Simulation summary

Within PBEsol, the band of the bend of OH bonded to Si (mixed with the Si-O stretch of OH bonded to Si; motion of the slab's own bonds; one mode per cell) at the reacting site before the step B-O-H* + Hf(NMe2)4 → B-O-Hf(NMe2)3* + HNMe2 (earlier: BCl3 binds at O-H and loses Cl as HCl, then H2O replaces the grafted group's Cl with OH, releasing HCl (twice)) on (101) surface of α-cristobalite SiO$_{2}$ with 4.9 Q³ silanols/nm² (1.6 nm² cell) (remark: not checked against measurements; rough, from few k-points) is found to have an infrared intensity per cell, sum of the two in-plane polarizations of 220 km/mol.